Computed values

According to HSE06, KSb4F13 (I-4) has a calculated largest spacing between adjacent energy levels near the Fermi level of 6.139 eV and a calculated energy separation between the highest filled and lowest empty states of 6.139 eV. According to WC, iridium-site palladium (Pd_Ir) in cubic GaIrRhZn (F-43m) (25% Pd-doped) has a density of states within about 0.4 eV of the Fermi energy of 0.223 states/eV per atom. According to PBEsol, the (100) surface of LiRuO3 (Pnma) (10.3 Å film) has a WF of 5.08 eV. According to HSE06, the (101) surface of ZrPd2Zn2 (P4/mbm) (10.6 Å film) has a WF of 3.97 eV. According to B1WC, zircon (ZrSiO4) has a calculated largest spacing between adjacent energy levels near the Fermi level of 6.231 eV and a calculated energy separation between the highest filled and lowest empty states of 6.231 eV. Experimentally, it has a band gap of 6.5 eV (body-centred tetragonal, approximate). At the PBEsol level, Cu substituting for Fe (next to 4 Al and 10 Fe) in Fe3Al (P4/mmm) (1 in 24) shows an energy of substitution of 0.08 eV. According to vdW-DF-cx, the (1 0 0) face of orthorhombic strontium zinc oxide (SrZnO2) (Pna21) (film 9.4 angstroms in thickness) has a conduction band minimum below the vacuum level of 1.17 eV. At the HSE06 level, the (11-20) surface of Co2BiO6 (P-31m) (9.7 Å film) (remark: doubtful) shows a conduction band minimum below the vacuum level of 6.69 eV. At the PBEsol level, magnesium-site indium (In_Mg) in rhombohedral Cu2Mg2Sn2Sr (R-3m) (1 of 8 replaced) shows an energy of substitution of 0.56 eV. According to r2SCAN+SOC, P substituting for Ge (site 3 of 10) in Ge10Si5C (Pm) (1 in 20) has a density of states within about 0.4 eV of the Fermi energy of 0.113 states/eV per atom. At the r2SCAN+rVV10 level, the neutral lead vacancy (V_Pb) in orthorhombic cesium lead iodide (CsPbI3) (Cmcm) (30 atoms/cell) (remark: doubtful: the moment doesn't fit the electron count, so bands are partly filled on this k-mesh) shows a total spin magnetic moment of the cell of 1.032 μ_B and a maximum site-projected spin moment of 0.262 μ_B. According to PET-OMAD-S (machine-learned potential), the (1 1 0) face of orthorhombic AsCaMgSbSr (Cmc21) (film 8.7 angstroms in thickness) has a surface energy γ of 0.84 J/m^2. According to r2SCAN+SOC, a neutral bismuth antisite on the scandium site (Bi_Sc) (next to 2 Bi, 1 Se and 3 Te) in monoclinic BiSc4SeTe2 (P2/m) (32 atoms/cell) has a density of states within about 0.4 eV of the Fermi energy of 0.533 states/eV per atom. According to PBEsol, trigonal Ba3O9Sb2Y (P-3m1) has a density of states within about 0.4 eV of the Fermi energy of 0.086 states/eV per atom. According to PBEsol, Lu2Rh5B4 (Fmmm) has a density of states within about 0.4 eV of the Fermi energy of 0.311 states/eV per atom, a GH of 98.46 GPa, a Young's modulus E in the Hill approximation of 255.0 GPa, a maximum zone-centre phonon frequency ω_max of the modelled cell of 796.2 cm-1, a ν_VRH of 0.295 and a polycrystalline longitudinal sound velocity of 5.660 km s⁻¹. According to HSE06, the (11-20) face of hexagonal CaHgO2 (P63/mmc) (film 7.1 angstroms in thickness) has a surface energy γ of 0.55 J/m^2. At the DD-RSH-CAM level, a neutral O vacancy (site 2 of 4) in NaLaTi2O6 (Pmn21) (40-atom cell) shows a calculated largest spacing between adjacent energy levels near the Fermi level of 3.103 eV, a calculated energy separation between the highest filled and lowest empty states of 0.000 eV and a maximum site-projected spin moment of 0.144 μ_B. At the r2SCAN level, Ca3SnO (P4/mmm) (remark: doubtful: the gap is so narrow that the bands may be crossed or inverted) shows a calculated band gap of 0.14 eV. At the r2SCAN level, the (11-20) face of trigonal CaI6KSb (P312) (film 7.8 angstroms in thickness) shows an E_vac − E_VBM of 6.43 eV. At the SCAN+rVV10 level, orthorhombic MoNbW2 (Immm) shows a calculated band gap of 0.00 eV. At the r2SCAN level, tantalum-site iridium (Ir_Ta) in wolframite-type indium tantalate (1 of 4 replaced) shows a unit cell dimension a of 4.823 Å, a b-axis length of 5.784 Å, a unit-cell edge length c of 5.176 Å, a ⟨d⟩ from the doped site to its 6 NNs of 1.976 Å and a per-atom volume change ΔV/V0 of -0.538 %. At the r2SCAN level, carbon-site chlorine (Cl_C) (next to 3 Hf, 1 Nb and 2 V) in triclinic C4Hf2NbV (P-1) (1 of 16 replaced) shows a unit cell dimension a of 3.199 Å, a b-axis length of 5.561 Å, a unit-cell edge length c of 5.562 Å, a ⟨d⟩ from the doped site to its 6 NNs of 2.526 Å and a per-atom volume change ΔV/V0 of 3.629 %. According to PBEsol, W2Mo2Ni (P1) has a density of states within about 0.4 eV of the Fermi energy of 1.026 states/eV per atom. According to rMS-RPBEl, the (0 1 0) face of monoclinic Ba2O6SrW (C2/m) (film 9.0 angstroms in thickness) has a conduction band minimum below the vacuum level of 2.18 eV. According to r2SCAN, monoclinic GeSe3Sr (C2/m) has a harmonic average of the effective mass of holes over crystal directions of 0.791 m_e. According to PBEsol, molybdenum-site chromium (Cr_Mo) (next to 6 Mo, 4 Nb and 4 Ti) in monoclinic Mo3NbTi2 (C2) (1 of 12 replaced) has a density of states within about 0.4 eV of the Fermi energy of 0.966 states/eV per atom. According to LDA, tetragonal Ge2Mn2Zr (I4/mmm) has a magnetic moment per atom of 0.91 μ_B/atom. At the r2SCAN-L level, LaTa2Si2C (P4/mmm) shows a density of states within about 0.4 eV of the Fermi energy of 0.530 states/eV per atom. At the MS-B86bl level, the (11-20) face of hexagonal AlAuTi (P-6m2) (film 8.7 angstroms in thickness) shows a density of states within about 0.2 eV of the Fermi energy of 1.092 states/eV per atom. According to r2SCAN, the (10-10) face of hexagonal Bi2GaZr6 (P-62m) (film 19.9 angstroms in thickness) has a mean nearest-neighbour distance of 2.869 Å, a film thickness measured between the outermost atomic centers of 18.05 Å and a minimum nearest-neighbour distance of 2.707 Å. According to HSE06, Mo substituting for Zr in Sc3ZrSn2N2 (P3m1) (1 in 4) has a density of states within about 0.4 eV of the Fermi energy of 0.310 states/eV per atom. At the HISS level, the (1 1 0) face of tetragonal AgAuIn (I4mm) (film 6.7 angstroms in thickness) shows a calculated band gap of 0.00 eV.